Simulation summary

* orthorhombic (Pca2_1) Hf0.5Zr0.5O2(111) ferroelectric capacitor with Ru(0001) electrodes at zero bias, film 6 cation planes thick, ordered alloying, hcp Ru at the film's in-plane lattice constant, sharp monodomain, cubic fluorite reference for P, Al monolayer substituting the top electrode's film-side first plane, polarization pointing from the top interface toward the bottom: r2SCAN+rVV10 (remark: not checked against measurements) ratio of the out-of-plane polarization in the middle of the film to that of the bulk 130 %